Simulation summary

AlNiMn [P6_3/mmc], under uniaxial strain of +1% in the [1-100] direction; GGA-PBE; average DOS within approximately ±0.2 eV of the Fermi level: 0.650 states/eV per atom; spin polarisation near the Fermi level: -42.57 %; highest spin moment of any atom: 2.992 μ_B; E_strain: 0.777 meV/atom; uniaxial stress (tension positive): 2.078 GPa
Cd5Zn3Te8 [Cm]; PBE+D3(BJ) (remark: doubtful: it includes the strain energy of another functional's geometry); formation energy: -0.34 eV atom⁻¹
GeSb2S4 [R3m], +0.75% biaxial strain in the (0001) plane; rev-vdW-DF2; out-of-plane strain normal to (0001): -0.823 %
ordered Sn0.5Ge0.5S, atomically thin sheet, uniaxial strain ε_yy = +1.5%, y in-plane and ⊥ shortest lattice vector; rev-vdW-DF2; in-plane transverse strain: -0.642 %
TiSiO4 [Cmmm], +2% uniaxial strain along [001], other dimensions held; GGA-PBE (remark: doubtful); relative permittivity ε_r (electronic contribution, averaged over directions): 5.797
PbSi7 [R3m]; GGA-PBEsol; V/N: 22.0 Å³/atom
rock-salt LiCl [Fm-3m], +4.5% biaxial strain in the (110) plane; GGA-PBEsol; m_e*: 0.46 m₀
NaS [F-43m]; GGA-PBEsol; N(E_F): 3.623 states/eV per atom; Fermi velocity averaged over the Fermi surface: 1.217 10⁵ m/s; relative energy E_rel (reference: P-62m structure): 827.7 meV/atom
ZnMnO2 [Pmc2_1], (001) in-plane biaxial strain of -2%; optB88-vdW (remark: doubtful); average DOS within approximately ±0.2 eV of the Fermi level: 0.055 states/eV per atom; spin polarisation near the Fermi level: 73.92 %
BiSbSe4 [Cmmm]; r2SCAN+rVV10 (remark: doubtful: it includes the strain energy of another functional's geometry); formation energy: 0.00 eV atom⁻¹
theta-Al2O3 [C2/m], shear strain of +1.5% between the [010] and [100] directions; HSE06@PBE; theoretical band gap: 6.66 eV [lab value: unstrained Al2O3 (θ, C2/m): band gap 7.4 eV]
Sn [Imma], (001) in-plane biaxial strain of -1.5%; GGA-PBEsol; average DOS within approximately ±0.2 eV of the Fermi level: 0.443 states/eV per atom; Fermi velocity averaged over the Fermi surface: 13.03 10⁵ m/s; mean in-plane stress σ_∥ (positive = tensile): -2.208 GPa